DFT results

HSEsol run on KI (Pm-3m), (110) surface, 6.1 Å film finished: electron affinity = 1.78 eV [observed: KI (Fm-3m): electron affinity = 1.1 eV]
DFT (r2SCAN) run on (100)-oriented thorium oxyselenide surface (P4/nmm), thickness t = 6.0 Å finished: electron affinity = 2.54 eV
DFT-PBEsol run on LiZnN (F-43m), (110) surface, 8.6 Å film finished: electron affinity = 3.23 eV
HSEsol run on Si3GeSn2 (I-4m2), (100) surface, 8.3 Å film, hydrogen-capped finished: electron affinity = 3.42 eV
DFT-PBE run on alumina, thin film exposing the (100) face, thickness of about 12 Å, with substitution of the outermost Al by Ga finished: electron affinity = 3.64 eV
DFT-PBEsol run on (11-20)-oriented CuPt-ordered AlGaAs2 surface (R3m), thickness t = 10.2 Å finished: electron affinity = 4.39 eV
DFT-PBEsol run on (11-20)-oriented Zn2SSe surface (R3m), thickness t = 3.9 Å finished: electron affinity = 3.30 eV
LAK run on Li2ZrF6 (P-31m), (10-10) surface, 12.9 Å film finished: electron affinity = 1.86 eV